Calculated properties

Compound & Space group & System & Theory & Remark & Magnetic moment per atom [Bohr magnetons per atom] \\
\hline
VS2 & - & sheet, on the lattice of VSe2 & r²SCAN & - & 0.33 \\
BaPbFeBiO6 & F-43m & spins ferromagnetic & PBE & - & 0.30 \\
VPtSe2Te2 & P2/m & - & r2SCAN+rVV10 & - & 0.28 \\
tetracobalt nitride & No. 221 & sheared by +3.38% between the [001] and [110] axes & PBEsol & - & 1.26 \\
CoPtCu & P3m1 & +4.5% biaxial strain in the (0001) plane & r²SCAN & - & 0.77 \\
WTiS$_{2}$Te$_{2}$ & No. 187 & - & PBE & - & 0.03 \\
Li$_{5}$V$_{6}$O$_{12}$ & No. 2 & - & PBE+U & - & 0.48 \\
TiVO$_{4}$ & No. 119 & - & PBE & - & 0.16 \\
La2FeScO6 & P4/mmm & - & HSEsol & - & 0.30 \\
iron(II) sulfide & No. 166 & constrained to the MnS lattice & PBEsol & - & 0.00 \\
CoBr2 & - & sheet, +3% biaxial strain in its plane & MS2 & - & 1.00 \\
MnRuCo$_{2}$Si$_{2}$ & No. 164 & - & PBEsol & - & 0.83 \\
TaReS$_{3}$Se & No. 156 & - & r2SCAN+rVV10 & - & 0.08 \\
Cu2InAlO5 & P63/mmc & - & PBEsol & - & 0.21 \\
Pb₂HfRuO₆ & Fm3̄m & +2.25% [110] uniaxial strain, lateral dimensions fixed & PBEsol & - & 0.20 \\
IrCo & No. 166 & (0001) biaxial strain, ε = -1.6% & PBE & - & 0.00 \\
NiMn & No. 123 & constrained to the IrMn lattice & PBE & - & 2.10 \\
Sr$_{3}$ScMnO$_{6}$ & No. 15 & - & PBE+U & - & 0.36 \\
FeTaS2Se2 & P-6m2 & - & LAK & - & 0.38 \\
Ag$_{3}$Co$_{3}$Sn$_{2}$ & No. 160 & ferromagnetic (10$\bar{1}$0) sheets with alternating magnetization & PBE & - & 0.00 \\
MnBC & No. 187 & - & LDA & - & 1.08 \\
TaFe$_{2}$ & No. 227 & - & PBEsol & doubtful & 0.74 \\
MoReS$_{3}$Te & No. 156 & - & PBE+D3(BJ) & - & 0.04 \\
VW$_{2}$MoS$_{8}$ & No. 156 & at 1 GPa & PBE+D3(BJ) & - & 0.06 \\